First-principles data

crystal & case & theory & remark & result \\
\hline
Si-substituted ZrO$_2$ (monoclinic, P21/c) with a Si cation fraction of 6.25% & polar-phase (111) in-plane lattice, ε$_∥$ = +2%, this phase in its lowest-energy epitaxial orientation, single quasirandom Zr$_{30}$Si$_2$O$_{64}$ supercell & r2SCAN+rVV10 & - & mean Bader charge of Si 3.28 e; mean Bader charge of Zr 2.68 e; mean Bader charge of O -1.36 e \\
antipolar orthorhombic (Pbca) HfO$_2$ doped with 6.25 cat.% Si & polar-phase (001) in-plane lattice, ε$_∥$ = +2%, this phase in its lowest-energy epitaxial orientation, single quasirandom Hf$_{30}$Si$_2$O$_{64}$ supercell & r2SCAN+rVV10 & - & mean Bader charge of Si 3.26 e; mean Bader charge of Hf 2.73 e; mean Bader charge of O -1.38 e \\
Hf$_{0.5}$Zr$_{0.5}$O$_2$:Si (polar orthorhombic, Pca2_1) with Si on 3.12% of cation sites and 3.12% of O sites vacant, the vacancies uncompensated & 0 GPa, Zr$_{16}$Hf$_{15}$SiO$_{62}$ quasirandom supercell, single configuration & r2SCAN+rVV10 & - & mean Bader charge of Si 0.84 e; mean Bader charge of Hf 2.71 e; mean Bader charge of Zr 2.67 e; mean Bader charge of O -1.36 e \\
a-Ta$_{40}$W$_{35}$Si$_{25}$ & spin-degenerate calculation & DFT (r2SCAN) & a learned potential made the glass & mean Bader charge of Si -0.92 e; mean Bader charge of Ta 0.78 e; mean Bader charge of W -0.23 e \\
Hf$_{0.5}$Zr$_{0.5}$O$_2$, tetragonal, S.G. P42/nmc, 18.8% of cation sites occupied by Si & 0 GPa, Hf$_{13}$Zr$_{13}$Si$_6$O$_{64}$ quasirandom supercell, single configuration & r2SCAN+rVV10 & the tetragonal cell is distorted, and is tetragonal only on average & mean Bader charge of Si 3.31 e; mean Bader charge of Hf 2.73 e; mean Bader charge of Zr 2.69 e; mean Bader charge of O -1.41 e \\
tetragonal HfO$_2$ in P42/nmc with Si at 6.25% of the cation sites and uncompensated O vacancies at 1.56% of the O sites & 0 GPa, Hf$_{30}$Si$_2$O$_{63}$ quasirandom supercell, single configuration & r2SCAN+rVV10 & the tetragonal cell is distorted, and is tetragonal only on average & mean Bader charge of Si 3.31 e; mean Bader charge of Hf 2.69 e; mean Bader charge of O -1.39 e \\
ZrO$_2$:Si (polar orthorhombic, Pca2_1) with Si on 6.25% of cation sites and 3.12% of O sites vacant, the vacancies uncompensated & 0 GPa, Zr$_{30}$Si$_2$O$_{62}$ quasirandom supercell, single configuration & r2SCAN+rVV10 & - & mean Bader charge of Si 2.70 e; mean Bader charge of Zr 2.64 e; mean Bader charge of O -1.36 e \\
ZrO$_2$, tetragonal, S.G. P42/nmc, 3.12% of cation sites occupied by Si & 0 GPa, Zr$_{31}$SiO$_{64}$ quasirandom supercell, single configuration & r2SCAN+rVV10 & - & mean Bader charge of Si 3.30 e; mean Bader charge of Zr 2.70 e; mean Bader charge of O -1.36 e \\
antipolar orthorhombic (Pbca) Hf$_{0.5}$Zr$_{0.5}$O$_2$ doped with 6.25 cat.% Si & polar-phase (001) in-plane lattice, ε$_∥$ = 0%, this phase in its lowest-energy epitaxial orientation, single quasirandom Hf$_{15}$Zr$_{15}$Si$_2$O$_{64}$ supercell & r2SCAN+rVV10 & - & mean Bader charge of Si 3.26 e; mean Bader charge of Hf 2.73 e; mean Bader charge of Zr 2.69 e; mean Bader charge of O -1.37 e \\
monoclinic (P21/c) HfO2 with Si on 3.12% of the cation sites and Sn on 3.12% of the cation sites & stress-free, one quasi-random Hf30SiSnO64 cell & r2SCAN+rVV10 & - & mean Bader charge of Si 3.28 e; mean Bader charge of Hf 2.72 e; mean Bader charge of Sn 2.61 e; mean Bader charge of O -1.37 e \\
t-phase (P42/nmc) HfO$_2$ with 12.5% Si substitution on the cation sublattice in a clustered, adjacent-site configuration & Hf$_{28}$Si$_4$O$_{64}$ supercell, cell shape and volume relaxed to zero stress & r2SCAN+rVV10 & the tetragonal cell is distorted, and is tetragonal only on average & mean Bader charge of Si 3.32 e; mean Bader charge of Hf 2.74 e; mean Bader charge of O -1.41 e \\
O-deficient Si-doped monoclinic HfO$_2$ (P21/c), 3.12% of cations replaced by Si and 1.56% of O sites vacant without charge compensation & 0 GPa, Hf$_{31}$SiO$_{63}$ quasirandom supercell, single configuration & r2SCAN+rVV10 & - & mean Bader charge of Si 1.95 e; mean Bader charge of Hf 2.72 e; mean Bader charge of O -1.37 e \\
monoclinic (P21/c) ZrO$_2$ in which Si takes 12.5% of the metal sites by successively filling neighbouring metal planes normal to the a axis of the polar structure & Zr$_{28}$Si$_4$O$_{64}$ supercell, cell shape and volume relaxed to zero stress & r2SCAN+rVV10 & - & mean Bader charge of Si 3.30 e; mean Bader charge of Zr 2.68 e; mean Bader charge of O -1.38 e \\
O-deficient Si-doped monoclinic ZrO$_2$ (P21/c), 3.12% of cations replaced by Si and 1.56% of O sites vacant without charge compensation & 0 GPa, Zr$_{31}$SiO$_{63}$ quasirandom supercell, single configuration & r2SCAN+rVV10 & - & mean Bader charge of Si 3.26 e; mean Bader charge of Zr 2.64 e; mean Bader charge of O -1.35 e \\
monoclinic (P21/c) Hf0.5Zr0.5O2 with Si on 3.12% of the cation sites and uncompensated vacancies on 1.56% of the O sites & stress-free, one quasi-random Zr16Hf15SiO63 cell & r2SCAN+rVV10 & - & mean Bader charge of Si 3.29 e; mean Bader charge of Hf 2.72 e; mean Bader charge of Zr 2.61 e; mean Bader charge of O -1.36 e \\
Si-substituted HfO$_2$ (monoclinic, P21/c) with a Si cation fraction of 12.5% & 0 GPa, Hf$_{28}$Si$_4$O$_{64}$ quasirandom supercell, single configuration & r2SCAN+rVV10 & the monoclinic phase is strongly distorted & mean Bader charge of Si 3.31 e; mean Bader charge of Hf 2.73 e; mean Bader charge of O -1.40 e \\
HfO$_2$, tetragonal, S.G. P42/nmc, 6.25% of cation sites occupied by Si & 0 GPa, Hf$_{30}$Si$_2$O$_{64}$ quasirandom supercell, single configuration & r2SCAN+rVV10 & the tetragonal cell is distorted, and is tetragonal only on average & mean Bader charge of Si 3.31 e; mean Bader charge of Hf 2.74 e; mean Bader charge of O -1.39 e \\
antipolar orthorhombic (Pbca) HfO2 with Si on 3.12% of the cation sites and uncompensated vacancies on 3.12% of the O sites & stress-free, one quasi-random Hf31SiO62 cell & r2SCAN+rVV10 & - & mean Bader charge of Si 0.84 e; mean Bader charge of Hf 2.71 e; mean Bader charge of O -1.37 e \\